At the DFT (r2SCAN) level, a neutral In-on-Au antisite (site 4 of 4) in Au9CuIn2 in P4/mmm (24-atom cell) shows a mean outward relaxation of the nearest neighbours around the defect of 0.030 Å and a maximum change in position of a host atom of 0.134 Å.

At the hybrid DFT (HSE06) level, a neutral Nb-on-V antisite (site 2 of 4) in NbVCo2Ge2 in Pm (48-atom cell) shows a mean outward relaxation of the nearest neighbours around the defect of 0.057 Å and a maximum change in position of a host atom of 0.063 Å.

According to DFT (r2SCAN), Al_Ga⁰ (site 1 of 2) in Al₂GaInN₄ in No. 156 (48-atom host supercell) has a mean outward relaxation of the nearest neighbours around the defect of -0.051 Å and a maximum change in position of a host atom of 0.054 Å.

According to DFT (r2SCAN), Vac_S⁰ (6-fold site) in Bi₂S₃ in No. 2 (30-atom host supercell) has a mean outward relaxation of the nearest neighbours around the defect of -0.070 Å and a maximum change in position of a host atom of 0.122 Å.

According to DFT (r2SCAN), a neutral B vacancy (site 2 of 2) in GaB4P5 in Imm2 (30-atom cell) has a mean outward relaxation of the nearest neighbours around the defect of -0.028 Å and a maximum change in position of a host atom of 0.222 Å.

According to DFT (r2SCAN), Vac_Na⁰ (site 1 of 2) in Cl₆Na₂PbSr in No. 146 (40-atom host supercell) has a mean outward relaxation of the nearest neighbours around the defect of 0.112 Å and a maximum change in position of a host atom of 0.199 Å.

At the DFT (r2SCAN) level, Va_V⁰ in AuV in No. 129 (32-atom host supercell) shows a mean outward relaxation of the nearest neighbours around the defect of -0.055 Å and a maximum change in position of a host atom of 0.147 Å.

At the DFT (r2SCAN) level, Vac_H⁰ in FH₂K₂Rb in No. 139 (30-atom host supercell) shows a mean outward relaxation of the nearest neighbours around the defect of 0.081 Å and a maximum change in position of a host atom of 0.090 Å.

According to DFT (r2SCAN), Vac_O⁰ (site 3 of 3) in Mn₄O₈Sn in No. 12 (26-atom host supercell) (remark: not the ground state) has a mean outward relaxation of the nearest neighbours around the defect of 0.013 Å and a maximum change in position of a host atom of 0.398 Å.

According to DFT (r2SCAN), a neutral Lu vacancy (site 2 of 2) in CaLu2Po4 in P2/m (28-atom cell) has a mean outward relaxation of the nearest neighbours around the defect of -0.016 Å and a maximum change in position of a host atom of 0.111 Å.

According to DFT (r2SCAN), Pt_Rh⁰ in PdPtRhSn in No. 47 (32-atom host supercell) has a mean outward relaxation of the nearest neighbours around the defect of 0.014 Å and a maximum change in position of a host atom of 0.028 Å.

At the DFT (r2SCAN) level, Si_Ge⁰ (site 1 of 2) in Ge₃Si₅ in No. 115 (32-atom host supercell) shows a mean outward relaxation of the nearest neighbours around the defect of -0.031 Å and a maximum change in position of a host atom of 0.032 Å.

At the hybrid DFT (HSE06) level, Vac_As⁰ in AsBiO₅Sr in No. 2 (32-atom host supercell) shows a mean outward relaxation of the nearest neighbours around the defect of -0.388 Å and a maximum change in position of a host atom of 1.669 Å.

At the DFT (r2SCAN) level, a neutral O vacancy (next to 3 Hf and 3 Zr) in Hf3Zr9O4 in R32 (32-atom cell) shows a mean outward relaxation of the nearest neighbours around the defect of 0.009 Å and a maximum change in position of a host atom of 0.035 Å.

At the DFT (r2SCAN) level, a neutral In-on-Sn antisite in In2SnTe in I-42d (32-atom cell) shows a mean outward relaxation of the nearest neighbours around the defect of -0.009 Å and a maximum change in position of a host atom of 0.045 Å.

According to DFT (r2SCAN), Vac_Ga⁰ in GaN₄Sc₃ in No. 12 (32-atom host supercell) has a mean outward relaxation of the nearest neighbours around the defect of 0.147 Å and a maximum change in position of a host atom of 0.162 Å.

According to DFT (r2SCAN), Vac_Mo⁰ (next to 3 Co, 10 Mo and 1 Ti) in CoMo₆Ti in No. 12 (24-atom host supercell) has a mean outward relaxation of the nearest neighbours around the defect of -0.020 Å and a maximum change in position of a host atom of 0.060 Å.

At the DFT (r2SCAN) level, Ti_Ru⁰ in RhRuTiZn in No. 99 (32-atom host supercell) shows a mean outward relaxation of the nearest neighbours around the defect of 0.015 Å and a maximum change in position of a host atom of 0.138 Å.

According to DFT-PBEsol, Vac_Co⁰ (site 2 of 7) in AgCo₇Cu₂Ni₂ in No. 8 (36-atom host supercell) has a mean outward relaxation of the nearest neighbours around the defect of -0.010 Å and a maximum change in position of a host atom of 0.156 Å.

At the DFT (r2SCAN) level, Vac_O⁰ in AlO₆RuSr in No. 149 (27-atom host supercell) shows a mean outward relaxation of the nearest neighbours around the defect of 0.287 Å and a maximum change in position of a host atom of 0.431 Å.

At the DFT (r2SCAN) level, Mo_Hf⁰ in HfMo₂N₂Ti in No. 6 (24-atom host supercell) shows a mean outward relaxation of the nearest neighbours around the defect of -0.025 Å and a maximum change in position of a host atom of 0.060 Å.

According to DFT (r2SCAN), a neutral Sr vacancy (site 1 of 3) in BaSr3Zr4O12 in Pm (40-atom cell) has a mean outward relaxation of the nearest neighbours around the defect of 0.234 Å and a maximum change in position of a host atom of 0.474 Å.

At the DFT (r2SCAN) level, a neutral Nb vacancy (4-fold site) in Nb3Ge2 in P4/mbm (30-atom cell) shows a mean outward relaxation of the nearest neighbours around the defect of -0.148 Å and a maximum change in position of a host atom of 0.155 Å.

According to DFT (r2SCAN), Vac_Ni⁰ in CuNi₂Sn in No. 123 (32-atom host supercell) has a mean outward relaxation of the nearest neighbours around the defect of -0.003 Å and a maximum change in position of a host atom of 0.078 Å.

At the DFT-PBEsol level, a neutral Mn-on-Cr antisite in CrMn2Si in P4/mmm (32-atom cell) shows a mean outward relaxation of the nearest neighbours around the defect of 0.008 Å and a maximum change in position of a host atom of 0.033 Å.

At the DFT (r2SCAN) level, a neutral Sc vacancy (8-fold site) in Sc4AgCu2Al in R-3m (32-atom cell) shows a mean outward relaxation of the nearest neighbours around the defect of -0.119 Å and a maximum change in position of a host atom of 0.431 Å.

According to DFT (r2SCAN), a neutral Ta-on-Zr antisite in ZrTaCo4 in F-43m (24-atom cell) has a mean outward relaxation of the nearest neighbours around the defect of -0.032 Å and a maximum change in position of a host atom of 0.110 Å.

According to r²SCAN+D3(BJ), Vac_F⁰ (6-fold site) in F₂ILa in No. 166 (32-atom host supercell) has a mean outward relaxation of the nearest neighbours around the defect of -0.086 Å and a maximum change in position of a host atom of 0.169 Å.

According to DFT (r2SCAN), a neutral Pd vacancy (8-fold site) in MgPd7Te2 in I4/mmm (30-atom cell) has a mean outward relaxation of the nearest neighbours around the defect of -0.028 Å and a maximum change in position of a host atom of 0.072 Å.

According to DFT (r2SCAN), a neutral Sb-on-Ga antisite (site 2 of 6) in InGa6As4Sb3 in P1 (28-atom cell) has a mean outward relaxation of the nearest neighbours around the defect of 0.262 Å and a maximum change in position of a host atom of 0.380 Å.

According to DFT (r2SCAN), Vac_Ta⁰ in Ir₅Ta in No. 65 (36-atom host supercell) has a mean outward relaxation of the nearest neighbours around the defect of -0.007 Å and a maximum change in position of a host atom of 0.069 Å.

According to DFT (r2SCAN), Vac_Cu⁰ (7-fold site) in AsCuMg in No. 156 (54-atom host supercell) has a mean outward relaxation of the nearest neighbours around the defect of -0.069 Å and a maximum change in position of a host atom of 0.496 Å.